1. pristine Ir(111) slab, band of the symmetric Mo-F stretch of F bonded to Ir and Mo (mixed with the skeletal bend at Mo bonded to five F and Ir; the higher in wavenumber of 2 such; one mode per cell) at the reacting site after the step MoF6 → MoF5* + F*, 1.0 nm² surface cell: rev-vdW-DF2 (remark: such values missed their lab check in r2SCAN+rVV10; the product may have lower forms) harmonic frequency 345 cm-1
2. a-Si₃N₄ with NH₂ and NH (reconstructed) + 3.4 HF nm⁻², recoil ejection of SiF(NH2) from the surface, SiF(NH₂) launched as a whole along the outward normal, its Si having 2 bonds to surface N and lying 2.02 Å below the outermost atom, 1.16 nm² surface cell, T = 0 K: r2SCAN meta-GGA (remark: a learned potential made the glass) mean Bader charge ⟨q_N⟩ of its bonding partners before the recoil -2.14 e